Calculated properties

## amorphous InGaZnO<sub>4</sub> quenched at 270 K/ps, Ga atom (neighbours O at 1.80, 1.81 and 1.90 Å; nearest metal Ga at 2.83 Å; 1.53 Å from the defect) with the most spin in its sphere at an O vacancy (charge +1; the missing O was bonded to 1 In and 2 Ga; nearest metals Ga at 1.5 Å, Ga at 1.7 Å, In at 2.4 Å, In at 3.4 Å and In at 3.7 Å)
HSE06 on r2SCAN geometries results
remark: a learned potential made the glass; this form is never the stable one in HSE06
s-orbital spin population in the atom's PAW sphere: 0.069 electrons
spin-up minus spin-down p occupancy of the atom's PAW sphere: 0.090 electrons
on-site d spin population (PAW sphere): 0.010 electrons

## amorphous In-Ga-Zn-O (In:Ga:Zn = 1:3:6), O atom (neighbours Zn at 1.94 Å (which has 4 O), Zn at 1.97 Å (4 O), In at 2.04 Å (4 O); 2.31 Å from the defect) at interstitial H (charge 0; as H on metal; nearest metals Zn at 1.7 Å, In at 2.3 Å, Zn at 2.5 Å, Ga at 2.6 Å and Ga at 3.2 Å)
DFT (r2SCAN) results
remark: a learned potential made the glass; the structure isn't a minimum in HSE06; this form is never the stable one in HSE06
s-orbital spin population in the atom's PAW sphere: 0.006 electrons
spin-up minus spin-down p occupancy of the atom's PAW sphere: 0.214 electrons

## a-GaZnO (Ga:Zn = 1:1), Ga atom (neighbours O at 1.83, 1.91, 1.92 and 1.95 Å; nearest metal Zn at 2.78 Å; 1.81 Å from the defect) at an O vacancy (charge +1; the missing O was bonded to 2 Ga and 2 Zn; nearest metals Ga at 1.8 Å, Ga at 1.8 Å, Zn at 2.3 Å, Zn at 2.4 Å and Zn at 3.5 Å)
LAK on r2SCAN geometries results
remark: a learned potential made the glass; this form is never the stable one in HSE06
s-orbital spin population in the atom's PAW sphere: 0.008 electrons
spin-up minus spin-down p occupancy of the atom's PAW sphere: 0.007 electrons
on-site d spin population (PAW sphere): 0.007 electrons

## amorphous Ga-Zn oxide (Ga:Zn = 2:1), Ga atom (neighbours O at 1.82, 1.84, 1.84 and 1.86 Å; nearest metal Zn at 3.19 Å; 4.67 Å from the defect) at an O vacancy (charge +1; the missing O was bonded to 2 Ga and 1 Zn; nearest metals Ga at 1.9 Å, Zn at 2.0 Å, Ga at 2.2 Å, Ga at 3.2 Å and Ga at 3.5 Å)
HSE06 on r2SCAN geometries results
remark: a learned potential made the glass; this form is never the stable one in HSE06
s-orbital spin population in the atom's PAW sphere: 0.002 electrons
spin-up minus spin-down p occupancy of the atom's PAW sphere: 0.002 electrons
on-site d spin population (PAW sphere): 0.001 electrons

## amorphous Ga-Zn oxide (Ga:Zn = 5:1), Zn atom (neighbours O at 1.90, 1.93, 2.00 and 2.09 Å; nearest metal Ga at 2.85 Å; 5.06 Å from the defect) at an O vacancy (charge +1; the missing O was bonded to 2 Ga and 1 Zn; nearest metals Ga at 1.7 Å, Ga at 2.5 Å, Zn at 2.8 Å, Ga at 3.4 Å and Ga at 3.6 Å)
LAK on r2SCAN geometries results
remark: a learned potential made the glass; it may ionize in a larger cell; this form is never the stable one in HSE06
s-orbital spin population in the atom's PAW sphere: 0.005 electrons
spin-up minus spin-down p occupancy of the atom's PAW sphere: 0.002 electrons
on-site d spin population (PAW sphere): 0.000 electrons

## amorphous In-Ga-Zn-O (In:Ga:Zn = 2:1:2), In atom (neighbours O at 2.08, 2.13, 2.15, 2.18, 2.21 and 2.44 Å; nearest metal Zn at 3.09 Å; 4.77 Å from the defect) at an O vacancy (charge +1; the missing O was bonded to 3 In; nearest metals In at 2.1 Å, In at 2.2 Å, In at 2.6 Å, In at 3.3 Å and Zn at 3.5 Å)
LAK on r2SCAN geometries results
remark: a learned potential made the glass; this form is never the stable one in HSE06
s-orbital spin population in the atom's PAW sphere: 0.002 electrons
spin-up minus spin-down p occupancy of the atom's PAW sphere: 0.001 electrons
on-site d spin population (PAW sphere): 0.000 electrons

## a-InZnO (In:Zn = 1:2), In atom (neighbours O at 2.10, 2.11, 2.17, 2.19 and 2.20 Å; nearest metal Zn at 2.90 Å; 5.07 Å from the defect) at an O vacancy (charge +1; the missing O was bonded to 1 In and 3 Zn; nearest metals Zn at 1.9 Å, Zn at 2.5 Å, In at 2.5 Å, Zn at 2.7 Å and Zn at 3.0 Å)
DFT (r2SCAN) results
remark: a learned potential made the glass; this form is never the stable one in HSE06
s-orbital spin population in the atom's PAW sphere: 0.001 electrons
spin-up minus spin-down p occupancy of the atom's PAW sphere: 0.001 electrons
on-site d spin population (PAW sphere): 0.001 electrons

## a-GaZnO (Ga:Zn = 1:5), O atom (neighbours Ga at 1.85 Å (which has 3 O), Zn at 2.01 Å (4 O), Zn at 2.06 Å (4 O), Zn at 2.08 Å (4 O); 2.84 Å from the defect) at an O vacancy (charge +1; the missing O was bonded to 2 Ga and 1 Zn; nearest metals Ga at 1.6 Å, Ga at 1.9 Å, Zn at 2.2 Å, Zn at 3.0 Å and Zn at 3.4 Å)
DFT (r2SCAN) results
remark: a learned potential made the glass; the structure isn't a minimum in HSE06; this form is never the stable one in HSE06
s-orbital spin population in the atom's PAW sphere: 0.003 electrons
spin-up minus spin-down p occupancy of the atom's PAW sphere: 0.048 electrons

## amorphous In-Ga-Zn-O (In:Ga:Zn = 1:1:2), O atom (neighbours Ga at 1.85 Å (which has 3 O), Zn at 2.02 Å (4 O), In at 2.14 Å (5 O); 2.65 Å from the defect) at an O vacancy (charge +1; the missing O was bonded to 2 Ga and 1 Zn; nearest metals Ga at 1.7 Å, Ga at 2.2 Å, Ga at 3.1 Å, Zn at 3.3 Å and Zn at 3.4 Å)
DFT (r2SCAN) results
remark: a learned potential made the glass; this form is never the stable one in HSE06
s-orbital spin population in the atom's PAW sphere: 0.005 electrons
spin-up minus spin-down p occupancy of the atom's PAW sphere: 0.033 electrons

## a-Ga<sub>2</sub>O<sub>3</sub>, Ga atom (neighbours O at 1.84, 1.87, 1.91 and 1.93 Å; nearest metal Ga at 2.94 Å; 1.76 Å from the defect) at an O vacancy (charge +1; the missing O was bonded to 3 Ga; nearest metals Ga at 1.7 Å, Ga at 1.8 Å, Ga at 2.1 Å, Ga at 3.1 Å and Ga at 3.1 Å)
LAK on r2SCAN geometries results
remark: a learned potential made the glass; this form is never the stable one in HSE06
s-orbital spin population in the atom's PAW sphere: 0.011 electrons
spin-up minus spin-down p occupancy of the atom's PAW sphere: 0.010 electrons
on-site d spin population (PAW sphere): 0.007 electrons